Calculated properties

## thermal ALD of ScSi on Sc/Si-terminated ScSi(010) (axes c < a < b) from ScCp3, then Si3H8, doses: 10 Pa for 2 s then 100 Pa for 10 s, with 5 s purges
a mean-field microkinetic model on optB88-vdW//rev-vdW-DF2 (worse than guessing on published processes) results
remark: this model missed its lab check; the model has no silicide that is richer in Si; the precursor already loosens a ligand as it lands; the model has no sink for the precursor's carbon, so any that stays limits growth; no growth of ScSi; that may be false, as this functional puts deposition too far uphill
net Sc growth per cycle (100 °C): 0.00 atoms/nm²

## amorphous In-Zn oxide (In:Zn = 2:1), O atom (bonded to 3 In and 1 Zn; 3.04 Å from the defect) at an O vacancy holding one H (charge +1; as H on metal; the missing O was bonded to 4 In and 1 Zn; nearest metals Zn at 2.1 Å, In at 2.3 Å, In at 2.3 Å, In at 2.5 Å and In at 2.7 Å)
r²SCAN results
remark: not checked against measurements; a learned potential made the glass; without the cell's charged background, about 0.2 eV higher per unit of positive charge; with the core hole its sign may differ
initial-state O 1s binding-energy shift (relative to its element's mean in the defect-free film): 0.33 eV
initial-state O 1s binding-energy shift (relative to the same atom without the defect): 0.04 eV

## α-cristobalite SiO2(101) surface with 4.9 single silanol groups per nm², band of the Si-O stretch of OH bonded to Si (mixed with the motion of the slab's own bonds; the higher in wavenumber of 2 such; 2 modes per cell) at the reacting site after the step O-SiMe3* + HfCl4 → O-HfCl3* + SiMe3Cl (earlier: SiMe3(NMe2) binds at O-H and loses NMe2 as HNMe2), lateral cell size 1.6 nm²
rev-vdW-DF2 results
remark: not checked against measurements; the product may have lower forms
infrared intensity (per cell, field normal to the surface): 2.7 km/mol

## amorphous mixed oxide of indium, gallium and zinc in the atomic proportions 1:1:4, H atom (neighbours Zn at 1.60 Å (which has 2 O), Zn at 1.71 Å (4 O); nearest O at 2.57 and 2.73 Å) at an O vacancy with one H 3.0 Å away (charge -1; as H on metal; the missing O was bonded to 1 In and 2 Zn; the metals nearest to the vacant site are In at 1.5 Å, Zn at 1.7 Å, Zn at 2.6 Å, Ga at 3.1 Å and Zn at 3.1 Å)
LAK on r2SCAN geometries results
remark: such values missed their lab check, which had only other elements; a learned potential made the glass; metals trap two of the electrons, and in HSE06 such forms are almost never as stable as charge +1
quadrupole coupling C_Q of ²H: 0.077 MHz
field-gradient asymmetry η: 0.30

## short-circuited stack of SrO-terminated SrRuO3(001) bottom electrode, tetragonal P4mm BaTiO3 (001) film and Ag(001) top electrode, 17 cation planes with TiO2 terminal layers, cubic perovskite SrRuO3 plus fcc Ag taking the film's in-plane lattice constant, abrupt single-domain, negative polarization bound charge at the top interface
LDA on r2SCAN+rVV10 geometries results
remark: the same calculation in HSE06 missed its lab check; sensitive to spin; carriers spilled into the film in r2SCAN+rVV10, so barriers and fields reflect a pinned band edge, not the interface
electron barrier (interface that the polarization points away from): -0.08 eV
electron barrier (interface that the polarization points toward): 0.00 eV
hole barrier (interface that the polarization points away from): 1.86 eV
hole barrier (interface that the polarization points toward): 1.78 eV

## extra O atom at an interstitial site near the amorphous HfO2/amorphous SiO2 interface, 1.3 Å from interface 1 on the a-HfO2 side, q = +1: 3 Hf neighbours, q = -2: 1 Hf + 1 Si neighbours
HSE06 results
remark: one site in one model; includes a wider rearrangement of the stack; the defect moves or rebonds away from this site; not converged with the cell's size; its depth differs with its charge; this method missed its lab check; includes rebonding
mass-weighted displacement ΔQ between the charge states (0/-2): 34.2 amu^½ Å

## InGaZnO4 in non-crystalline form, reaction In-O + H2 → In-H + H-O of one molecule with one In-O bond, single representative site, r(In–O) = 2.19 Å, 6 O on the attacked In, 4 In on the leaving O, angles to the bond 108°/112°/139°
PBE0-D3(BJ) on r2SCAN+rVV10 geometries results
remark: a learned potential made the glass
theoretical gap of the cell at Γ (before the molecule comes): 3.42 eV
theoretical gap of the cell at Γ (with the molecule beside it, before it reacts): 3.49 eV

## short-circuited Re/wz-Zn0.67Mg0.33O/Re heterostructure with all layers (0001)-oriented, 8 cation planes thick, ordered alloy with zigzag chains of the rarer cation, hcp Re strained to fit the film, single domain, at the interface that the polarization points toward
r2SCAN+rVV10 results
remark: not checked against measurements; an interface reacted
areal density of contacts from the film's Zn to the electrode's Re: 22.0 per nm²
shortest length of contacts from the film's Zn to the electrode's Re: 2.85 Å
mean length of contacts from the film's Zn to the electrode's Re: 2.87 Å
areal density of contacts from the film's Mg to the electrode's Re: 3.7 per nm²
shortest length of contacts from the film's Mg to the electrode's Re: 2.90 Å
mean length of contacts from the film's Mg to the electrode's Re: 2.90 Å